Calculated properties

PBEsol + non-self-consistent spin-orbit coupling on rescaled r2SCAN geometries run on Ta2N in P-3m1 (remark: not checked against measurements) finished: bulk ballistic conductance per area at 300 K (along [1-210]) = 0.655 ×10¹⁵ S/m²